DFT results

half-Heusler yttrium platinum antimonide(311) slab, terminated by half a layer of Y over Pt and, on the other side, terminated by half a layer of Y over Sb by r²SCAN => mean specific surface energy 1.40 J/m², unoccupied surface-state position below the conduction band edge 0.41 eV, mean direction-averaged surface stress (tensile positive) 0.3 N/m
Rh2CuGa [Fm-3m], (111) surface, ending in Ga over Rh and, on the other side, ending in Rh over Cu by r²SCAN => mean specific surface energy 2.39 J/m², mean direction-averaged surface stress (tensile positive) 1.3 N/m
monoclinic CoC2O4·2H2O(20-1) slab [C2/c, no. 15], terminated by 2 H over O and, on the other side, terminated by CoC2O4 over 2 H by r²SCAN+U+rVV10 => mean specific surface energy 0.37 J/m², mean direction-averaged surface stress (tensile positive) 0.6 N/m
C15b LaMgNi4(111) slab, terminated by Ni over La and, on the other side, terminated by Mg over 3 Ni by r²SCAN => mean specific surface energy 1.56 J/m², mean direction-averaged surface stress (tensile positive) 2.5 N/m
tetragonal DyCoGa5(100) slab [P4/mmm, no. 123], terminated by DyCoGa2 over 3 Ga and, on the other side, terminated by 3 Ga over DyCoGa2 by r²SCAN => mean specific surface energy 1.32 J/m², mean direction-averaged surface stress (tensile positive) 1.8 N/m
orthorhombic Hg2CdTe2Se(110) slab [Cmc2_1, no. 36], terminated by HgTeSe over Cd and, on the other side, terminated by HgTe over HgTe by r²SCAN+rVV10 => mean specific surface energy 0.26 J/m², mean direction-averaged surface stress (tensile positive) 0.3 N/m
orthorhombic Rh8Zn5B4(130) slab [Cmmm, no. 65], terminated by Zn over Zn and Rh and, on the other side, terminated by B over B and Rh by r²SCAN => mean specific surface energy 1.90 J/m², mean direction-averaged surface stress (tensile positive) 1.1 N/m
Mg5Pd2 [P63/mmc], (10-11) surface, ending in Mg over Mg and 2 Pd and, on the other side, ending in Mg over 2 Pd by r²SCAN => mean specific surface energy 1.04 J/m², mean direction-averaged surface stress (tensile positive) 0.5 N/m